Computed values

* CaAu<sub>2</sub>Ga<sub>3</sub> (space group C2/m): r²SCAN unscreened Drude plasma energy 4.66 eV, smallest principal Drude plasma energy ħω_p 3.48 eV, lowest bulk plasmon energy 12.81 eV, −ε′/ε″ (633 nm) 0.38, fraction of incident sunlight absorbed by an opaque specimen 31 %, visible transmittance T<sub>vis</sub> at a film thickness of 10 nm 20 %
* Ti<sub>4</sub>WIr<sub>3</sub> (space group P4/mmm): r²SCAN formation energy -0.72 eV atom⁻¹
* Na2CrSiO4(CO3) (space group P21/m): r2SCAN+U number of 3d electrons per chromium atom in filled states 3.9, centroid of the occupied Cr 3d PDOS (E<sub>VBM</sub> = 0) -3.07 eV, number of 3p electrons per silicon atom in filled states 0.9, centroid of the occupied Si 3p PDOS (E<sub>VBM</sub> = 0) -4.51 eV, number of 2p electrons per carbon atom in filled states 1.4, centroid of the occupied C 2p PDOS (E<sub>VBM</sub> = 0) -6.22 eV
* Sr<sub>3</sub>Se<sub>2</sub>I<sub>2</sub> (space group C2/m): r2SCAN+rVV10 shifted to the HSE06 gap direct absorption edge (α = 1 μm⁻¹) 4.03 eV, computed absorption onset energy minus bandgap 0.41 eV, direct absorption edge (α = 10 μm⁻¹) 4.25 eV, α<sub>dir</sub>(589 nm) 0.00 per μm, theoretical maximum power conversion efficiency of a 0.5 μm thick solar cell from direct absorption 0.0 %
* Ni<sub>3</sub>Ir (space group Imm2): r²SCAN abs. cross section per particle volume (small sphere in water, 400–700 nm) 10 μm²/μm³, abs. cross section per particle volume (small sphere in water, 700–1350 nm) 2.8 μm²/μm³
* Pd<sub>8</sub>GaSn<sub>2</sub> (space group Immm): r²SCAN number of 5s electrons per tin atom in filled states 1.3, band center ε_5s − E<sub>F</sub> of occupied Sn states -8.14 eV, number of 5p electrons per tin atom in filled states 2.5, band center ε_5p − E<sub>F</sub> of occupied Sn states -3.91 eV
* Ba<sub>2</sub>BiAt (space group R-3m): r2SCAN+rVV10 band-gap shift per unit pressure -120 meV/GPa, computed V(dE_g/dV) 2.60 eV, computed change in the smallest direct energy gap per unit volumetric strain 2.44 eV, bulk modulus 21.6 GPa
* LiTlZnS<sub>2</sub> (space group I-4m2): r²SCAN conduction-band density-of-states effective mass 0.35 m_0, effective density of states at the conduction band edge at 300 K 5.2e+18 cm⁻³, ΔE to next CB 1.85 eV, effective hole mass 0.59 m_0, hole DOS mass m<sub>dh</sub> 0.54 m_0, valence-band effective DOS at 300 K 9.9e+18 cm⁻³
* Cr<sub>3</sub>Co<sub>2</sub>N (space group P4<sub>1</sub>32): r²SCAN spontaneous magnetization 0.92 T, spin polarization P at the Fermi energy 21 %
* MnTiN2 (space group Pnma): r2SCAN with spin–orbit coupling magnetocrystalline anisotropy constant 0.16 MJ/m³, E<sub>MCA</sub> 0.045 meV per magnetic atom
* Ba<sub>3</sub>YMo<sub>2</sub>O<sub>9</sub> (space group C2/m): r2SCAN+U CBM effective mass 3.90 m_0
* C<sub>7</sub>H<sub>14</sub>N<sub>4</sub>O<sub>3</sub> (space group P-1): r2SCAN+rVV10 CBM effective mass 2.40 m_0